DFT results

zinc-blende gallium(III) antimonide (F-43m), Mo_i defect by r²SCAN+rVV10 => nearest-neighbor Mo-Ga distance (charge state +1) 2.59 angstrom, nearest-neighbor Mo-Ga distance (charge state 0) 2.60 angstrom